Computed values

compound & system & functional & remark & O 1s XPS peak position on a binding-energy scale zeroed at the adsorbate-free surface's vacuum level and calibrated with one measured line [eV] & O 1s binding energy shift relative to the substrate peak [eV] \\
\hline
(101)-oriented α-cristobalite SiO$_{2}$ with a single-silanol surface concentration of 4.9 × 10¹⁴ cm⁻² & O atom (in AlCl3HHfO2; bonded to Al and Hf) of the adsorbed product of the step Al-O-H* + HfCl4 → Al-O-HfCl3* + HCl (earlier: AlMe3 monomer binds at O-H and loses Me as CH4, then H2O replaces the grafted group's Me with OH, releasing CH4 (twice)), coverage 0.61 × 10¹⁴ cm⁻² & HSE06 ΔSCF on r2SCAN+rVV10 geometries & its lab check passed, but had no case like this; the product may have lower forms & 536.54 & -1.41 \\